crystal, case, functional, remark, shortest Ru–Ru bond length [Å], largest bond length d(Ru–Ru) [Å], Ru(surface)-Si(adsorbate) bond distance [Å]
bare Ru(0001), "surface Ru atom (bonded to 9 Ru, and to Si of the adsorbate; level with the adsorbate-free surface's top heavy atom; one of 3 alike) beside reacted SiBr4 (split into BrSi (on Ru) and 3 × Br (on Ru)), coverage 0.99 per nm²", r2SCAN+rVV10, other products may be lower, 2.58, 2.80, 2.34